At the r2SCAN+rVV10 level, epitaxial Ta strained to the in-plane lattice of Au(100) (1-ML overlayer) shows an electron work function of 4.97 eV, a nearest-neighbour distance between first-layer atoms and substrate Au atoms of 2.84 angstrom, a mean Bader charge per first-layer atom of 0.59 e, a surface-layer spin moment per atom, magnitude, from Hirshfeld analysis of 0.00 μ_B and a d-band centre of the outermost atomic layer, referenced to the Fermi energy of 0.65 eV.
At the r2SCAN ΔSCF on r2SCAN+rVV10 geometries level, a surface Ru atom (bonded to 6 Al and 4 Ru, and to Zn of the adsorbate; 0.1 Å above the adsorbate-free surface's top heavy atom; one of 2 alike) beside intact adsorbed ZnMe2 on clean RuAl(110) surface (adsorption density 1.00 nm⁻²) (remark: its lab check passed, but had no case like this; at best metastable, as a reacted form is lower) shows an E_B(Ru 3d5/2) − E_B(substrate Ru 3d5/2) of 0.12 eV, a Ru 3d5/2 BE shift from the substrate line (initial-state part only) of 0.22 eV and a final-state contribution to the Ru 3d5/2 core-level shift relative to the substrate peak of -0.10 eV.
At the HSE06-D3(BJ)//r2SCAN+rVV10 level, the reaction CH3* + H* → CH4(g) (recombinative desorption) at two neighbouring atoms of a step's edge (Si-CH3 and Si-H) on otherwise H-covered 4H-SiC(000-1) with bilayer steps (2.62 nm² cell) (remark: r2SCAN+rVV10 missed its lab check on barriers; a spin crossing wasn't calculated; a state with two lone dangling bonds may have a lower, spin-polarized form; a structure isn't fully relaxed; its electronic state is in doubt) shows a reverse barrier height with respect to the products in their adsorbed state of 0.83 eV.
According to HSE06 ΔSCF on r2SCAN+rVV10 geometries, a surface O atom (bonded to 2 H and Hf; donating an H bond to O; 0.1 Å above the adsorbate-free surface's top heavy atom) beside intact adsorbed ZrCl4 on hydroxylated monoclinic HfO2 (-111) facet with 2.3 terminal OH and 2.3 μ-OH groups per nm² (adsorption density 0.76 nm⁻²) (remark: its lab check passed, but had no case like this; at best metastable, as a reacted form is lower; a bond of the surface opens) has an E_B(O 1s) (adsorbate-free surface E_vac = 0, calibrated to one experimental line) of 538.87 eV and an E_B(O 1s) − E_B(substrate O 1s) of 3.68 eV.
According to HSE06, interstitial H near the interfaces of the HfO2/SiO2 stack on Si(110) (1.7 Å into the amorphous SiO2 from interface 4, the lower (110) face of Si against SiO2, bonded to 1 O at charge +1, bonded to 2 Hf at charge -1) (remark: one site in one model; a metastable level; the H stays a proton, with its electrons on the stack's own atoms; a charge may be bound only by the small cell; its depth differs with its charge; this method missed its lab check) has an ε(0/-1) − E_VBM, Si of 0.34 eV, a trap depth below the Si conduction band, 0/-1 transition of 0.79 eV, a defect level (0/-1) above E_V of a-HfO2 of 2.92 eV, a conduction band minimum of amorphous HfO2 minus the (0/-1) charge transition level of 2.63 eV, a defect level (0/-1) above E_V of a-SiO2 of 3.82 eV and a conduction band minimum of amorphous SiO2 minus the (0/-1) charge transition level of 3.65 eV.
At the ωB97M-V without VV10//ωB97X-D3(BJ) level, gaseous PhPO3H2 (name: phenylphosphonic acid) shows a dipole moment μ of 2.31 D and an isotropic static electronic polarizability of 15.1 Å³.
At the r2SCAN+rVV10 level, the reaction Si-N + NH3 → Si-NH2 + H-N of one molecule with one Si-N bond in Si28B24N54C8H10 model of amorphous SiBCN with 8 at.% hydrogen (for one typical Si–N bond of length 1.67 Å, Si bound to 3 N and 1 C, departing N bound to 3 Si, Si–N–Si angles of 124° and 140° to this bond) (remark: the glass is a bond-switching model; other bonds change too; this glass's gap and easiest reactions may be those of defects; the attacked bond doesn't fully break) shows a zero-point energy (ZPE) contribution to the transition state energy, referenced to the isolated molecule and the empty glass of 0.07 eV and a zero-point energy correction to the reaction energy (relative to the free gas and the empty glass) of 0.18 eV.
According to harmonic transition-state theory on rev-vdW-DF2, the surface reaction MoF6(ads) + SiI3(ads) → MoF5(ads) + SiFI3(ads) on Si-terminated tetragonal MoSi2(112) (remark: this method missed its lab check on barriers; only an estimate, as no saddle converged; further bonds break past the saddle) has a log10 of the forward rate constant in s⁻¹ at 200 °C, per site at unit coverages of -1.4, a log10 of the forward rate constant in s⁻¹ at 300 °C, per site at unit coverages of 1.0 and a log10 of the forward rate constant in s⁻¹ at 400 °C, per site at unit coverages of 2.7.
According to RPBE, Ga migration by the vacancy mechanism in Mo [Im-3m] (path: the lowest for long-range travel, on Mo's site, paired with a vacancy of Mo) has a migration barrier of 1.41 eV.
At the LDA level, Lu/Nb co-substituted Pca2₁ HfO2 (Lu on 12.5% of cation sites, Nb on 12.5% of cation sites) (fully relaxed, single Hf24Lu4Nb4O64 SQS) (remark: not checked against measurements) shows an a-axis lattice parameter of 5.187 angstrom, a lattice parameter b of 4.982 angstrom and a lattice parameter c of 5.007 angstrom.
According to HSE06 at r2SCAN's lattice, C on Si's site in diamond cubic Si [Fd-3m] (charge 0, Td symmetry) has an average C–Si bond length (4 bonds of the defect C, 64-site supercell, single k-point) of 2.024 angstrom.
At the r2SCAN level, Si,C-codoped wurtzite AlN with 8.33% of the cation sites occupied by Si and 8.33% of the anion sites by C (fully relaxed, single Al44Si4C4N44 SQS) shows a κ_⊥ (static, perpendicular to c, fixed strain) of 8.10 and an ε_zz (static, z ∥ c) at constant strain of 9.67.
At the RPBE//r2SCAN+rVV10 level, the reaction O-H* + Ni(acac)2 → O-Ni(acac)* + Hacac (first ligand exchange) on alpha-cristobalite SiO2 (101) surface, single silanol coverage 4.9 /nm² (1.63 nm² slab cell) (remark: not checked against measurements) shows an adsorption energy prior to reaction, negative for binding of 0.18 eV, an E_rxn (separated products vs. separated reactants) of 0.98 eV, a ΔE_rxn from the separated reactants to the adsorbed products, prior to desorption of 1.10 eV and an energy cost of desorbing the gaseous product from the surface of -0.12 eV.
According to vdW-DF2, O2 adsorbed on bare β-Mo2N(001) (coverage 0.69 per nm², reacted: split into 2 × O (on Mo), 1 O-O bond opened) (remark: the same calculation in r2SCAN+rVV10 missed its lab check; the surface is metastable, as it has a lower form; other products may be lower) has a reactive adsorption energy from the gas (negative if exothermic) of -6.61 eV.
At the rev-vdW-DF2 level, the reaction Ti(N(CH3)2)(NH2)(Cp)* → Ti(N(CH3)2)Cp(NH)* + H* on N/Ti-terminated TiN(100) (remark: this method puts whole depositions too far uphill) shows a ΔE_rxn (species adsorbed separately) of 0.34 eV.
According to optB86b-vdW, an antiparallel bilayer of SnS2 on H-MoTe2 in AbA AcB stacking (sites lettered from the bottom, anions in capitals, strained to a common lattice) (remark: not checked against measurements; rough, as the gap is nearly or fully closed) has a Δφ (electrostatic potential in vacuum, above minus below) of -201.9 mV.